Calculated properties

According to r²SCAN+rVV10, the etch step (*Ge)GeBr3 → *GeBr + GeBr2(g) (GeBr2 leaving) on H-terminated Ge(111) (one H per surface Ge atom) (in-plane cell area of 1.25 nm²) has a length of the new Ge-Br bond in the product of 2.36 Å.